We ran r2SCAN meta-GGA on Cu(Mg) Σ11 (113)/[1-10] symmetric tilt grain boundary, fcc Cu host with Mg at the boundary (on the Cu site under the strongest compression, 1 solute/0.85 nm²) (remark: this method missed its lab check) and found that its energy of the segregated solute minus that of the solute on a substitutional site in bulk Cu is 0.02 eV.